First-principles data

amorphous-phase InGaZnO4, 16 O atoms (those within 4 Å of the defect) at an O vacancy holding two H (charge 0; as two H on metals; the missing O was bonded to 2 Ga and 1 Zn; nearest metals Ga at 1.9 Å, Zn at 2.1 Å, Ga at 2.5 Å, Ga at 3.1 Å and Zn at 3.4 Å) | DFT (r2SCAN) (remark: not checked against measurements; a learned potential made the glass) | average initial-state O 1s core-level binding energy shift relative to the same atoms in the defect-free structure 0.03 eV
amorphous mixed oxide of indium, gallium and zinc in the atomic proportions 2:1:1, 11 non-hydroxyl O atoms (those within 4 Å of the defect) at interstitial H (charge -1; as a hydroxyl; nearest metals Ga at 2.4 Å, Zn at 2.6 Å, Ga at 2.6 Å, Ga at 2.6 Å and In at 2.9 Å) | DFT (r2SCAN) (remark: not checked against measurements; a learned potential made the glass; the structure isn't a minimum in HSE06; metals trap two of the electrons, and in HSE06 such forms are almost never as stable as charge +1; includes a lasting rearrangement of the glass; without the cell's charged background, about 0.2 eV higher per unit of positive charge) | average initial-state O 1s core-level binding energy shift relative to the same atoms in the defect-free structure -0.08 eV
amorphous indium zinc oxide with an atomic In:Zn ratio of 1:3, 11 non-hydroxyl O atoms (those within 4 Å of the defect) at interstitial H (charge +1; as a hydroxyl; nearest metals Zn at 2.5 Å, Zn at 2.5 Å, Zn at 2.6 Å, Zn at 2.6 Å and Zn at 2.6 Å) | DFT (r2SCAN) (remark: not checked against measurements; a learned potential made the glass; includes a lasting rearrangement of the glass; without the cell's charged background, about 0.2 eV higher per unit of positive charge) | average initial-state O 1s core-level binding energy shift relative to the same atoms in the defect-free structure 0.00 eV
amorphous gallium zinc oxide with an atomic Ga:Zn ratio of 1:1, 12 non-hydroxyl O atoms (those within 4 Å of the defect) at interstitial H (charge -1; as a hydroxyl; nearest metals Ga at 2.3 Å, Zn at 2.5 Å, Zn at 2.8 Å, Zn at 2.9 Å and Zn at 3.0 Å) | DFT (r2SCAN) (remark: not checked against measurements; a learned potential made the glass; metals trap two of the electrons, and in HSE06 such forms are almost never as stable as charge +1; includes a lasting rearrangement of the glass; without the cell's charged background, about 0.2 eV higher per unit of positive charge) | average initial-state O 1s core-level binding energy shift relative to the same atoms in the defect-free structure 0.12 eV
amorphous mixed oxide of indium, gallium and zinc in the atomic proportions 4:2:3, 21 non-hydroxyl O atoms (those within 4 Å of the defect) at an O vacancy holding two H (charge +2; as one H on metal and a hydroxyl; the missing O was bonded to 4 In; nearest metals In at 2.1 Å, In at 2.3 Å, In at 2.6 Å, In at 2.6 Å and In at 3.3 Å) | DFT (r2SCAN) (remark: not checked against measurements; a learned potential made the glass; without the cell's charged background, about 0.2 eV higher per unit of positive charge) | average initial-state O 1s core-level binding energy shift relative to the same atoms in the defect-free structure 0.17 eV
amorphous indium zinc oxide with an atomic In:Zn ratio of 1:1, 11 O atoms (those within 4 Å of the defect) at interstitial H (charge -1; as H on metal; nearest metals Zn at 1.8 Å, In at 1.9 Å, Zn at 2.0 Å, Zn at 3.0 Å and In at 3.1 Å) | DFT (r2SCAN) (remark: not checked against measurements; a learned potential made the glass; it may ionize in a larger cell; usually not the lowest form at this charge; without the cell's charged background, about 0.2 eV higher per unit of positive charge) | average initial-state O 1s core-level binding energy shift relative to the same atoms in the defect-free structure -0.14 eV
amorphous mixed oxide of indium, gallium and zinc in the atomic proportions 1:3:6, 11 non-hydroxyl O atoms (those within 4 Å of the defect) at interstitial H (charge +1; as a hydroxyl; nearest metals Ga at 2.4 Å, Zn at 2.4 Å, Ga at 2.6 Å, In at 2.9 Å and Ga at 3.1 Å) | DFT (r2SCAN) (remark: not checked against measurements; a learned potential made the glass; without the cell's charged background, about 0.2 eV higher per unit of positive charge) | average initial-state O 1s core-level binding energy shift relative to the same atoms in the defect-free structure 0.14 eV
amorphous mixed oxide of indium, gallium and zinc in the atomic proportions 5:1:3, 21 O atoms (those within 4 Å of the defect) at an O vacancy holding two H (charge 0; as two H on metals; the missing O was bonded to 2 In and 1 Zn; nearest metals In at 2.1 Å, In at 2.1 Å, Zn at 2.2 Å, In at 3.2 Å and Zn at 3.2 Å) | DFT (r2SCAN) (remark: not checked against measurements; a learned potential made the glass) | average initial-state O 1s core-level binding energy shift relative to the same atoms in the defect-free structure -0.12 eV
amorphous In-Ga-Zn oxide (In:Ga:Zn = 1:3:2), 9 O atoms (those within 4 Å of the defect) at interstitial H (charge -1; as H on metal; nearest metals Ga at 1.5 Å, Zn at 2.5 Å, In at 2.5 Å, Ga at 3.0 Å and Zn at 3.4 Å) | DFT (r2SCAN) (remark: not checked against measurements; a learned potential made the glass; usually not the lowest form at this charge; without the cell's charged background, about 0.2 eV higher per unit of positive charge) | average initial-state O 1s core-level binding energy shift relative to the same atoms in the defect-free structure -0.26 eV
amorphous mixed oxide of indium, gallium and zinc in the atomic proportions 3:2:1, 10 O atoms (those within 4 Å of the defect) at an O vacancy (charge +2; the missing O was bonded to 3 In and 1 Ga; nearest metals Ga at 2.1 Å, In at 2.3 Å, In at 2.4 Å, In at 2.8 Å and Zn at 2.9 Å) | DFT (r2SCAN) (remark: not checked against measurements; a learned potential made the glass; includes a lasting rearrangement of the glass; without the cell's charged background, about 0.2 eV higher per unit of positive charge) | average initial-state O 1s core-level binding energy shift relative to the same atoms in the defect-free structure -0.06 eV
amorphous In-Ga-Zn oxide (In:Ga:Zn = 1:1:2), 12 non-hydroxyl O atoms (those within 4 Å of the defect) at interstitial H (charge +1; as a hydroxyl; nearest metals Ga at 2.4 Å, Zn at 2.6 Å, Zn at 2.8 Å, Ga at 2.8 Å and In at 3.0 Å) | DFT (r2SCAN) (remark: not checked against measurements; a learned potential made the glass; without the cell's charged background, about 0.2 eV higher per unit of positive charge) | average initial-state O 1s core-level binding energy shift relative to the same atoms in the defect-free structure 0.10 eV
HfO2 (amorphous) contacted on both sides by Ti3AlC(001), model's 2 O atoms bonded to two Hf and one Al in the amorphous HfO2 in a stack | PBEsol on r2SCAN geometries (remark: atoms' shifts narrowly missed their lab check; one small model of the interface; the stack's own moments are left out; the shift's zero is unsure by a few tenths of an eV) | site-averaged initial-state O 1s XPS shift relative to the mean line 3 to 5.5 Å away from the metal in amorphous HfO2 -0.42 eV | lower end of the range of initial-state O 1s XPS shifts relative to the mean line 3 to 5.5 Å away from the metal in amorphous HfO2 -0.75 eV | highest oxygen 1s core-level binding-energy shift (initial state) from the average over the amorphous HfO2 region 3 to 5.5 Å from the metal -0.09 eV
amorphous mixed oxide of indium, gallium and zinc in the atomic proportions 5:1:6, 12 O atoms (those within 4 Å of the defect) at an O vacancy (charge 0; the missing O was bonded to 1 In and 3 Zn; nearest metals In at 1.5 Å, Zn at 1.8 Å, Zn at 1.9 Å, Zn at 2.6 Å and Zn at 3.0 Å) | DFT (r2SCAN) (remark: not checked against measurements; a learned potential made the glass) | average initial-state O 1s core-level binding energy shift relative to the same atoms in the defect-free structure 0.03 eV
amorphous In-Ga-Zn oxide (In:Ga:Zn = 3:1:2), 12 O atoms (those within 4 Å of the defect) at interstitial H (charge -1; as H on metal; nearest metals In at 1.8 Å, Ga at 2.2 Å, Zn at 2.3 Å, In at 3.1 Å and In at 3.3 Å) | DFT (r2SCAN) (remark: not checked against measurements; a learned potential made the glass; usually not the lowest form at this charge; without the cell's charged background, about 0.2 eV higher per unit of positive charge) | average initial-state O 1s core-level binding energy shift relative to the same atoms in the defect-free structure -0.15 eV
amorphous mixed oxide of indium, gallium and zinc in the atomic proportions 2:1:2, 12 non-hydroxyl O atoms (those within 4 Å of the defect) at interstitial H (charge -1; as a hydroxyl; nearest metals Ga at 2.3 Å, In at 2.4 Å, In at 2.6 Å, Zn at 2.7 Å and In at 2.9 Å) | DFT (r2SCAN) (remark: not checked against measurements; a learned potential made the glass; metals trap two of the electrons, and in HSE06 such forms are almost never as stable as charge +1; without the cell's charged background, about 0.2 eV higher per unit of positive charge) | average initial-state O 1s core-level binding energy shift relative to the same atoms in the defect-free structure -0.17 eV
amorphous In-Ga-Zn oxide (In:Ga:Zn = 3:1:1), 14 O atoms (those within 4 Å of the defect) at an O vacancy (charge 0; the missing O was bonded to 2 In and 1 Zn; nearest metals In at 1.7 Å, Zn at 1.8 Å, In at 1.9 Å, In at 3.3 Å and Zn at 3.3 Å) | DFT (r2SCAN) (remark: not checked against measurements; a learned potential made the glass; it may ionize in a larger cell; includes a lasting rearrangement of the glass) | average initial-state O 1s core-level binding energy shift relative to the same atoms in the defect-free structure -0.05 eV
amorphous gallium zinc oxide with an atomic Ga:Zn ratio of 5:1, 20 non-hydroxyl O atoms (those within 4 Å of the defect) at an O vacancy holding two H (charge +2; as one H on metal and a hydroxyl; the missing O was bonded to 2 Ga and 2 Zn; nearest metals Ga at 1.8 Å, Zn at 2.2 Å, Ga at 2.3 Å, Zn at 2.5 Å and Ga at 3.2 Å) | DFT (r2SCAN) (remark: not checked against measurements; a learned potential made the glass; without the cell's charged background, about 0.2 eV higher per unit of positive charge) | average initial-state O 1s core-level binding energy shift relative to the same atoms in the defect-free structure 0.29 eV
amorphous mixed oxide of indium, gallium and zinc in the atomic proportions 2:2:1, 15 O atoms (those within 4 Å of the defect) at interstitial H (charge -1; as H on metal; nearest metals Zn at 1.9 Å, In at 1.9 Å, In at 2.1 Å, In at 3.2 Å and In at 3.3 Å) | DFT (r2SCAN) (remark: not checked against measurements; a learned potential made the glass; usually not the lowest form at this charge; without the cell's charged background, about 0.2 eV higher per unit of positive charge) | average initial-state O 1s core-level binding energy shift relative to the same atoms in the defect-free structure -0.05 eV
amorphous mixed oxide of indium, gallium and zinc in the atomic proportions 2:1:3, 11 non-hydroxyl O atoms (those within 4 Å of the defect) at interstitial H (charge -1; as a hydroxyl; nearest metals In at 2.5 Å, Zn at 2.7 Å, In at 2.8 Å, In at 2.8 Å and In at 3.1 Å) | DFT (r2SCAN) (remark: not checked against measurements; a learned potential made the glass; it may ionize in a larger cell; metals trap two of the electrons, and in HSE06 such forms are almost never as stable as charge +1; includes a lasting rearrangement of the glass; without the cell's charged background, about 0.2 eV higher per unit of positive charge) | average initial-state O 1s core-level binding energy shift relative to the same atoms in the defect-free structure -0.03 eV
amorphous mixed oxide of indium, gallium and zinc in the atomic proportions 1:1:4, 14 O atoms (those within 4 Å of the defect) at an O vacancy holding two H (charge 0; as two H on metals; the missing O was bonded to 1 In and 3 Zn; nearest metals Zn at 1.9 Å, Zn at 2.1 Å, Zn at 2.3 Å, In at 2.6 Å and Zn at 3.1 Å) | DFT (r2SCAN) (remark: not checked against measurements; a learned potential made the glass) | average initial-state O 1s core-level binding energy shift relative to the same atoms in the defect-free structure 0.09 eV
amorphous HfO2 on amorphous InGaZn4O7, model's 4 O atoms bonded to two Zn and one Ga in the amorphous InGaZn4O7 in a stack | PBEsol on HSE06 geometries (remark: atoms' shifts narrowly missed their lab check; one small model of the interface) | mean initial-state O 1s binding energy shift relative to the average in the amorphous InGaZn4O7 interior -0.28 eV | minimum O 1s binding-energy shift in the initial-state approximation, referenced to the mean line inside the amorphous InGaZn4O7 layer -0.46 eV | maximum initial-state O 1s core-level shift relative to the mean line inside the amorphous InGaZn4O7 -0.14 eV
amorphous SiO2 on amorphous InGaZnO4 (model 2), model's 2 O atoms bonded to three In and one Zn in the amorphous InGaZnO4 in a stack | PBEsol on HSE06 geometries (remark: atoms' shifts narrowly missed their lab check; one small model of the interface) | mean initial-state O 1s binding energy shift relative to the average in the amorphous InGaZnO4 interior -0.13 eV | minimum O 1s binding-energy shift in the initial-state approximation, referenced to the mean line inside the amorphous InGaZnO4 layer -0.35 eV | maximum initial-state O 1s core-level shift relative to the mean line inside the amorphous InGaZnO4 0.08 eV